1. (0 1 0)-oriented Y3Ir surface (Pnma), d_slab = 9.2 Å: r²SCAN surface formation energy 1.01 J/m²
2. (0 0 1)-oriented ScCr2Te4 surface (C2/m), d_slab = 12.2 Å: HSE12s (remark: doubtful: it includes the strain energy of another functional's geometry) surface formation energy 0.67 J/m²
3. LiRaFeF6 (P312), (11-20) surface, 8.0 Å film: HSE06 surface formation energy 0.51 J/m²
4. (11-20)-oriented BaTlSb surface (P63mc), d_slab = 9.7 Å: PET-OMat-S (machine-learned potential) surface formation energy 0.35 J/m²
5. (11-20)-oriented IrCo surface (P-6m2), d_slab = 7.9 Å: LDA (remark: doubtful: it includes the strain energy of another functional's geometry) surface formation energy 3.32 J/m²
6. (0 1 0)-oriented Cd3ZnS3Se surface (Cm), d_slab = 8.1 Å: r²SCAN surface formation energy 0.36 J/m²
7. (10-10)-oriented Zr2Sn surface (P63/mmc), d_slab = 8.7 Å: r2SCAN+D3(BJ)-ATM surface formation energy 1.91 J/m²
8. (1 0 0)-oriented Ca2Ag surface (I4/mcm), d_slab = 14.8 Å: LDA (remark: doubtful: it includes the strain energy of another functional's geometry) surface formation energy 0.99 J/m²
9. (1 1 0)-oriented CdSnBi2 surface (I-42d), d_slab = 9.5 Å: mBEEF (remark: doubtful: it includes the strain energy of another functional's geometry) surface formation energy 0.37 J/m²
10. Ba2SrGa (P4/mmm), (110) surface, 11.6 Å film: PET-OMAD-S (machine-learned potential) surface formation energy 0.32 J/m²
11. (1 1 0)-oriented AuAgSb surface (F-43m), d_slab = 4.5 Å: GGA-PBEsol surface formation energy 0.73 J/m²
12. (1 0 1)-oriented Hf2Ni2Sn surface (P42/mnm), d_slab = 9.7 Å: GGA-PBEsol surface formation energy 1.89 J/m²
13. (1 1 0)-oriented AuAg4Zn4 surface (I4/mmm), d_slab = 12.4 Å: AM05 (remark: doubtful: it includes the strain energy of another functional's geometry) surface formation energy 1.28 J/m²
14. (11-20)-oriented KTiS2 surface (R3m), d_slab = 3.5 Å: HSE06 (remark: doubtful: it includes the strain energy of another functional's geometry) surface formation energy 0.18 J/m²
15. (1 0 0)-oriented ZnO surface (Pnma), d_slab = 14.2 Å: GGA-PBEsol surface formation energy 0.78 J/m²
16. (1 1 0)-oriented IrGe2 surface (Fm-3m), d_slab = 8.4 Å: HSE06 (remark: doubtful: it includes the strain energy of another functional's geometry) surface formation energy 1.18 J/m²
17. (10-10)-oriented Pb6STe5 surface (P-3m1), d_slab = 3.9 Å: PET-OMat-S (machine-learned potential) surface formation energy 0.34 J/m²
18. (11-20)-oriented CoPt2Ni2Si4 surface (P3m1), d_slab = 7.8 Å: HISS (remark: doubtful: it includes the strain energy of another functional's geometry) surface formation energy 1.69 J/m²
19. (0 0 1)-oriented Y4RhNi surface (C2/c), d_slab = 10.1 Å: PET-MAD-S 1.6 (machine-learned potential) surface formation energy 1.14 J/m²
20. Rb2LiTiCl6 (P-3m1), (10-10) surface, 6.0 Å film: GGA-PBEsol surface formation energy 0.11 J/m²
21. (0 1 0)-oriented MgY2Te4 surface (C2/m), d_slab = 8.5 Å: HSE06 surface formation energy 0.44 J/m²
22. (1 0 0)-oriented Mg2SnSiAs4 surface (I-4), d_slab = 12.0 Å: HSE06 surface formation energy 0.81 J/m²
23. (1 1 0)-oriented V4Pt5Au surface (P4/mmm), d_slab = 7.6 Å: GGA-PBEsol surface formation energy 2.71 J/m²
24. (1 0 0)-oriented IrB2 surface (Pmmn), d_slab = 7.8 Å: HSE03 (remark: doubtful: it includes the strain energy of another functional's geometry) surface formation energy 1.97 J/m²